Computed values

With r2SCAN, we obtain for a free-standing 0.74 nm thick (111) film of NiAl (Pm-3m) (9 atomic layers, both faces Al-terminated, with 7.1 F atoms/nm² adsorbed in an ordered layer on the top face) an adsorption height of F relative to the highest film atom of 1.64 Å and a smallest F adatom–Al nearest-neighbour separation of 1.64 Å.
Calculations on a freestanding 3.07-nm-thick (111)-oriented thin film of CoSi2 (cobalt silicide) (Fm-3m) (30 atomic layers, Si termination top and bottom, bulk-truncated d12(Si–Co) = 0.77 Å, ordered F adatoms (8.2 nm⁻²) on the top face only) with r2SCAN yield an adsorption height of F relative to the highest film atom of 1.60 Å and a smallest F adatom–Si nearest-neighbour separation of 1.60 Å.
Calculations on a freestanding 0.63-nm-thick (100)-oriented thin film of Mo (Im-3m) (4-atomic-layer slab, ordered F adsorption on the top side at a coverage of 10.1 × 10¹⁴ atoms/cm²) with r2SCAN yield an adsorption height of F relative to the highest film atom of 1.43 Å and a smallest F adatom–Mo nearest-neighbour separation of 2.13 Å.
Calculations on a free-standing 1.02 nm thick (100) film of Al3Sc (Pm-3m) (5 atomic layers, both faces Al-terminated, with 6 F atoms/nm² adsorbed in an ordered layer on the top face) with r2SCAN yield an adsorption height of F relative to the highest film atom of 1.27 Å and a smallest F adatom–Al nearest-neighbour separation of 1.89 Å.
With r2SCAN, we obtain for a freestanding 0.59-nm-thick (001)-oriented thin film of NbAs (niobium arsenide) (I41md) (non-symmetric slab, 4 layers of atoms, niobium-terminated upper face decorated with ordered fluorine adatoms at an areal density of 8.3 nm⁻²) (remark: magnetic here, unlike the bulk, perhaps spuriously) an adsorption height of F relative to the highest film atom of 1.40 Å and a smallest F adatom–Nb nearest-neighbour separation of 2.23 Å.
With r2SCAN, we obtain for a freestanding 1.05-nm-thick (110)-oriented thin film of intermetallic RhAl (Pm-3m) (5-atomic-layer slab, ordered F adsorption on the top side at a coverage of 8 × 10¹⁴ atoms/cm²) an adsorption height of F relative to the highest film atom of 1.23 Å, a smallest F adatom–Al nearest-neighbour separation of 1.97 Å and a smallest F adatom–Rh nearest-neighbour separation of 2.44 Å.
Calculations on a freestanding 0.64-nm-thick (110)-oriented thin film of intermetallic IrAl (Pm-3m) (3-atomic-layer slab, ordered F adsorption on the top side at a coverage of 7.9 × 10¹⁴ atoms/cm²) with r2SCAN yield an adsorption height of F relative to the highest film atom of 1.36 Å and a smallest F adatom–Al nearest-neighbour separation of 1.76 Å.
With r2SCAN, we obtain for a free-standing 0.8 nm thick (0001) film of MoP (P-6m2) (5 atomic layers, both faces Mo-terminated, with 5.5 F atoms/nm² adsorbed in an ordered layer on the top face) an adsorption height of F relative to the highest film atom of 1.45 Å and a smallest F adatom–Mo nearest-neighbour separation of 2.23 Å.